First-principles data

At the PBEsol level, Zr<sub>11</sub>C<sub>10</sub>O<sub>2</sub> [P-3m1] shows a mean atomic volume of 12.6 Å3/atom.
According to derived from HSE06, and from the study of self-trapping (r²SCAN+rVV10, with the carrier's self-interaction removed), with any spin-orbit correction, leiteite (ZnAs<sub>2</sub>O<sub>4</sub>) has a calculated bandgap with any SOC correction, minus the depth of the hole polaron level of 3.49 eV.
According to r²SCAN, Fe2SiN3 [Cmc21] has a largest atomic magnetic moment of 3.25 μB, a saturation magnetisation μ_0M_s of 0.00 T, a magnitude of the spin polarisation P at the Fermi energy of 0.00 % and a min(E<sub>non</sub>-FM) − E<sub>FM</sub> of -270 meV per magnetic atom.
At the PBEsol level, NaYZr<sub>2</sub>N<sub>4</sub> (sodium yttrium zirconium nitride) [R-3m] shows a shear modulus G of 87 GPa and a Young's modulus of 216 GPa.